First-principles data

According to DFT-r2SCAN, orthorhombic Th3SnC in No. 63 has a volume-normalized absorption cross section of a small nanosphere in water (400–700 nm) of 16 μm²/μm³ and a volume-normalized absorption cross section of a small nanosphere in water (700–1350 nm) of 5.0 μm²/μm³.

At the DFT-r2SCAN level, cubic AgAu4Bi in No. 216 shows a volume-normalized absorption cross section of a small nanosphere in water (400–700 nm) of 18 μm²/μm³ and a volume-normalized absorption cross section of a small nanosphere in water (700–1350 nm) of 6.0 μm²/μm³.